{"formula": "chalcopyrite CuAlS₂ (211) surface", "xc": "r2SCAN", "surface energy [J/m²]": 0.75}
{"formula": "ScO2", "sg": "C2/m", "xc": "r²SCAN with independent particles and HSE06's gap", "Abbe number": 40.9, "spread of the onset of absorption between polarisations [eV]": 0.07, "electronic permittivity by independent particles": 4.06, "limiting solar efficiency of a film 500 nm thick [%]": 0.0, "absorption coefficient at 589 nm [per μm]": 0.00}
{"formula": "KAuSn (001) surface", "sg": "C2/m", "xc": "r2SCAN", "surface energy [J/m²]": 0.20}
{"formula": "Lu₂SiI₂", "sg": "R3̄m", "xc": "r2SCAN", "net moment [μB per atom]": 0.00}
{"formula": "Co₄Pt₅", "sg": "I4/mmm", "xc": "PBEsol", "mean spin polarisation of a current that phonons alone scatter [%]": 81, "largest spin polarisation along any direction of a current that phonons alone scatter [%]": 81, "size of the mean spin polarisation of a current that phonons alone scatter [%]": 81, "phonon-limited resistivity at 300 K along the best direction [μΩ cm]": 6.47}
{"formula": "Mg2ZrN2", "sg": "P-3m1", "xc": "r2SCAN", "London penetration depth without defects in r2SCAN, with any correction for spin-orbit coupling [nm]": 57, "coherence length without defects in r2SCAN, with any correction for spin-orbit coupling [nm]": 4945, "product of λ and the phonons' mean square energy in r2SCAN, with any correction for spin-orbit coupling [meV²]": 693, "logarithmic mean energy of the phonons that couple in r2SCAN, with any correction for spin-orbit coupling [meV]": 37.8}
{"formula": "Co₇Ir", "sg": "Fm3̄m", "xc": "r2SCAN", "shear modulus [GPa]": 106, "Young's modulus [GPa]": 273}
{"formula": "Sr₃Ga₂As₄", "sg": "C2/c", "xc": "an optimally tuned hybrid (PBE-based)", "tuned share of exact exchange at short range [%]": 24.6, "spread of the Wannier function that it's tuned on [Å²]": 3.48}